[RPBE] Ni3Sn4 (C2/m, No. 12) (remark: not checked against measurements): Sharvin conductance per unit area through the (111) plane = 0.544 ×10¹⁵ S/m², ballistic conductance per area, mean over all planes = 0.517 ×10¹⁵ S/m²
[r2SCAN+rVV10] perovskite cell of 8 CaTiO3 units with co-substitution of 2 Ca by Sr and 2 Ti by Zr, single special quasirandom structure, fully relaxed (zero stress), SG Cc (remark: not checked against measurements): ECN of Ca = 7.3, maximum atomic displacement of Ca relative to its ideal position = 0.49 angstrom, mean Ti–X distance (X = bonded atom) = 1.939 angstrom, shortest bond distance involving titanium = 1.814 angstrom, ECN of Ti = 5.4, maximum atomic displacement of Ti relative to its ideal position = 0.19 angstrom
[HSE06 on r2SCAN geometries] amorphous gallium zinc oxide with an atomic Ga:Zn ratio of 2:1, Zn atom (bonded to 3 O and 1 H; to 3 O without the defect; 1.69 Å from the defect) at an O vacancy with one H 2.2 Å away (charge -1; as H on metal; the missing O was bonded to 2 Ga and 1 Zn; the metals nearest to the vacant site are Ga at 1.2 Å, Zn at 1.9 Å, Ga at 2.4 Å, Ga at 2.7 Å and Zn at 3.1 Å) (remark: such values missed their lab check; a learned potential made the glass; metals trap two of the electrons): nuclear quadrupole coupling constant C_Q of ⁶⁷Zn = -23.4 MHz
[r2SCAN-D4/SMD//B3LYP-D4] Si-Si cleavage by OH⁻(aq) in silicon modeled as the SiH3-SiH3 cluster, 6 additional explicit water molecules, 1 M etchant, associative mechanism (remark: this method missed its lab check): ΔG(separated reactants → product complex) at 25 °C = -73.0 kJ/mol
[transition-state theory on ωB97M-V//r2SCAN+rVV10] AlN(10-10), outermost Al atoms each bonded to one NH2, outermost N atoms each bonded to one H, reaction N-AlMe(OiPr)* + NH2 → N-Al(NH2)(OiPr)* + Me (ligand's substitution by a radical; following N-H* + AlMe2(OiPr) → N-AlMe(OiPr)* + CH4; the grafted Al is bonded to one N and one NH2 of the surface), cell cross-section 0.93 nm² parallel to the surface (remark: not checked against measurements): lg(r/s⁻¹) per free surface site, gas → TS, 1 Torr, 100 °C = -11.8, lg(r/s⁻¹) per free surface site, gas → TS, 1 Torr, 200 °C = -8.8, lg(r/s⁻¹) per free surface site, gas → TS, 1 Torr, 300 °C = -6.8, lg(r/s⁻¹) per free surface site, gas → TS, 1 Torr, 400 °C = -5.4, log10(k/s⁻¹) from the adsorbed state at 100 °C = -5.8, log10(k/s⁻¹) from the adsorbed state at 200 °C = -2.0
[optB88-vdW//rev-vdW-DF2] reaction Rh(CH2CHCHCH2)(Cp)* → Rh(CH2CHCHCH2)* + (Cp)* on Rh(111) precovered with 10.2 O per nm², 1.57 nm² of surface per periodic cell (remark: the same calculation in rev-vdW-DF2 missed its lab check on clean surfaces' barriers; an adsorbate's ring lies on the surface, and has nearly left its metal; the saddle has no imaginary mode on a rigid slab): forward barrier E_a,fwd, referenced to the adsorbed reactant = 0.14 eV
[r2SCAN+rVV10] free-standing (100) slab of polar orthorhombic (Pca21) Hf0.5Zr0.5O2 with 3 cation layers, polar axis: c, ordering: alternate Hf and Zr planes, adsorbates: none (remark: not checked against measurements; it may have no barrier to the lower form; only metastable): polar displacement at the film centre normalised to bulk, projected on the bulk polarisation direction = 54 %, abs. IP polar displacement, cations vs. anions, film center = 0.156 angstrom, out-of-plane cation displacement relative to the anions at the slab centre (towards the positive face) = 0.025 angstrom
[r²SCAN] amorphous gallium zinc oxide with an atomic Ga:Zn ratio of 1:1, O atom (bonded to 1 Ga and 2 Zn at 1.88 to 1.92 Å), melt-quench model no. 6, without defects (remark: such values missed their lab check; a learned potential made the glass): ¹⁷O QCC (C_Q) = 4.34 MHz, quadrupolar asymmetry = 0.66
[B3LYP-D4/C-PCM] aqueous cleavage of the Si-O bond of SiH(CH3)2-OSiH3 (a cluster model of a silylated oxide or low-k film) by HF with H3O⁺, extra explicit H2O: 3, etchant: 1 mol/L, preassociated, pathway: direct, no adduct (remark: this method missed its lab check): Gibbs free energy increase at 25 °C between the two points that define the ωB97M-V barrier = 86.3 kJ/mol
[harmonic transition-state theory on r2SCAN+rVV10//rev-vdW-DF2] dissociation of adsorbed Mo(CO)2 into adsorbed Mo(CO) and CO on the (110) surface of tetragonal MoSi2, Mo/Si-terminated (remark: the same calculation in rev-vdW-DF2 missed its lab check on barriers): decadic logarithm of the forward rate coefficient in s⁻¹ at 200 °C = 4.8, decadic logarithm of the forward rate coefficient in s⁻¹ at 300 °C = 6.2, decadic logarithm of the forward rate coefficient in s⁻¹ at 400 °C = 7.3, base-10 logarithm of the per-site reverse rate constant in s⁻¹ at 300 °C and unit coverages = 10.6
[RPBE on rescaled r2SCAN geometries] cobalt disilicide (CoSi2) (Fm-3m, No. 225), cleavage through a sheet of N on Si sites in the (111) plane, C1 fluorite type, N density 2.05 nm⁻² (1/4 planar primitive cells), cell kept neutral, split between atomic planes 1.53 Å apart, Si as the outermost layer on each side (remark: not checked against measurements; may be of another magnetic state): segregation energy per N atom from the bulk to the relaxed fracture surface (negative for an embrittler) = -1.83 eV, relative change in relaxed work of separation with respect to the pure crystal = -22.3 %, relaxed W_sep (total for the two surfaces) = 2.04 J/m^2
[r2SCAN ΔSCF on r2SCAN+rVV10 geometries] bare α-Al2O3 (0001) substrate, Cl atom (bonded to Al of the surface; one of 2 alike) of reacted SiCl2 (split into Si (on O) and 2 × Cl (on Al)), surface concentration Γ = 0.73 nm⁻² (remark: its lab check passed, but had no case like this; other products may be lower): BE(Cl 2p3/2) relative to E_vac of the surface prior to adsorption (single-line experimental calibration) = 202.94 eV
[r2SCAN+rVV10 on rev-vdW-DF2 geometries] bare wurtzite ZnO(10-10), ordered monolayer of the thiol C6H6S (R-SH → RS* + H*, R = phenyl, H* on a surface anion), 3.98 molecules per nm², 2 per cell (remark: not checked against measurements): reaction energy per molecule relative to the uncoated surface and gas-phase molecules (negative = favorable) = -2.31 eV
[HSE06] monoclinic hafnium(IV) oxide (P2_1/c, No. 14), Rh on the Hf site, charge 0, spin 1/2, about C1 symmetry, nucleus: Rh with 6 O at 1.91 to 2.17 Å, part of the defect and with the most spin (remark: transition-metal guests' couplings missed their lab check; the orbital term is left out, and may be large): A_iso(¹⁰³Rh) = 39.3 MHz, anisotropic ¹⁰³Rh hyperfine constant b (A∥ = a + 2b) = 21.3 MHz
[r2SCAN ΔSCF on r2SCAN+rVV10 geometries] clean GaAs(110) surface, surface Ga atom (bonded to 3 As, and to C of the adsorbate; 0.1 Å below the adsorbate-free surface's top heavy atom) beside the adsorbed product of the step AlMe3 → AlMe2* + Me*, surface concentration Γ = 0.74 nm⁻² (remark: its lab check passed, but had no case like this; its calibration, in a metal, may not carry over; the product may have lower forms): BE(Ga 2p3/2) relative to E_vac of the surface prior to adsorption (single-line experimental calibration) = 1121.48 eV
[r²SCAN] fcc Al Σ3(111)[1-10] symmetric tilt GB (coherent twin) with F solute, taking the place of aluminum atoms, 1.21 solute atoms per square nanometre (remark: the solute's site lies off the boundary plane): nearest-neighbor F-Al distance (shortest) = 1.94 angstrom, change in grain boundary normal expansion with respect to the clean boundary = 0.05 angstrom
[DD-RSH-CAM] zinc-blende cadmium(II) telluride (F-43m, No. 216), Ni on the Cd site: distance between Ni and its nearest neighbor Te in the 0 charge state = 2.70 angstrom, Ni displacement from the ideal lattice site, charge state 0 = 0.07 angstrom
[ωB97M-V/SMD//B3LYP-D4] first transition state in the aqueous cleavage of the Si-O bond of Si(OH)3-OB(OH)2 (a cluster model of borosilicate glass) by H3PO4 with H3O⁺, 3 further explicit waters, etchant at 1 mol/L, its parts already together, associative path; at this point: Si-O forms: Si(central)–O(leaving) Wiberg index = 0.64, net atomic charge of the silicon centre from intrinsic atomic orbitals = 1.93 e, intrinsic atomic orbital (IAO) charge of the departing oxygen = -0.87 e, Si-O Wiberg bond order (forming bond) = 0.19
[HSE06] Li-Zr co-doped wurtzite GaN with 8.33% Li and 16.7% Zr on the cation sites, zero stress, one Ga36Zr8Li4N48 special quasirandom structure (SQS) (remark: not checked against measurements): piezoelectrically stiffened longitudinal sound velocity along the c axis = 6.93 km/s
[B2GP-PLYP-D3(BJ)//ωB97X-D3(BJ)] gas-phase ion-pair formation e⁻ + Pd(OH)(dmap) → Pd(OH)⁻ + dmap⁺ (rearranged) + e⁻, dmap: 1-dimethylamino-2-propoxo (remark: not checked against measurements): reaction threshold energy from thermochemistry at 0 K = 5.99 eV
[HSE06] h-BN (P63/mmc), O on N's site next to a vacancy of B, at the measured lattice, charge 0, spin 1, about C2v symmetry, nucleus: B with 3 N at 1.40 to 1.45 Å, 1.4 Å from the atom with the most spin, mean of 2 alike (remark: in a test radical the isotropic part was over 25% off the all-electron value): a_iso(¹¹B) = -6.35 MHz, axial part b of the boron-11 hyperfine tensor (where A∥ = a + 2b) = 3.56 MHz
[DD-RSH-CAM] α-germanium(II) selenide, Nb on the Ge site: 0–0 transition energy for electron capture starting from charge state +1 = 0.85 eV, lattice reorganization energy λ (e⁻ capture, initial q = +1) = 0.56 eV, mean phonon energy ħω for electron capture at q = +1 = 10 meV, S (Huang–Rhys, lower bound) for e⁻ capture at q = +1 = 54.1, classical CC-diagram barrier to nonradiative electron trapping by a defect of charge +1 = 0.04 eV
[r2SCAN+rVV10] (111)-oriented gold with a clean surface, etch step CH3Cl(g) → CH3 (on 1 Au) + Cl (on 3 Au) (CH3Cl breaking its C-Cl bond), simulation cell with a 1.16 nm² cross-section parallel to the surface: chlorine-carbon distance in the transition-state geometry, for the bond that breaks = 2.43 angstrom, ω_imag at the TS, lower bound on its absolute value = 529 1/cm
[ωB97M-V/SMD//B3LYP-D4 with no outer waters and a literature proton hydration energy] aqueous redox couple [Cu(C6H4O2)2]²⁻/[Cu(C6H4O2)2]³⁻, written as [Cu(C6H4O2)2]²⁻ + e⁻ ⇌ [Cu(C6H4O2)2]³⁻, ligand, in any protonation state: catecholate (remark: this method missed its lab check; the method's mean absolute error on like measurements is 0.49 V): standard electrode potential vs SHE = -1.30 V